Computed values

| crystal | system | method | remark | vertical IP [eV] | adiabatic ionization energy [eV] | EA_adiab [eV] | vertical photodetachment energy of the anion [eV] |
|---|---|---|---|---|---|---|---|
| gaseous GaMe2(OSiMe3) | name: dimethyl(trimethylsiloxo)gallium | r2SCAN-D4//ωB97X-D3(BJ) | not checked against measurements | 8.74 | 8.38 | 0.30 | 1.28 |